Computed values

r²SCAN on r²SCAN+rVV10 geometries run on fluorinated wurtzite ZnO(10-10), with 11.9 F per nm², surface Zn atom (bonded to 3 O and 2 F; 1.4 Å below the adsorbate-free surface's top heavy atom) beside intact adsorbed iPrOH, coverage 0.75 per nm² (remark: the surface is metastable, as it has a lower form; a bond of the surface opens) finished: Q_Bader of Zn (ground state) = 1.40 e, final-state Bader charge of Zn, including the core-hole charge = 1.99 e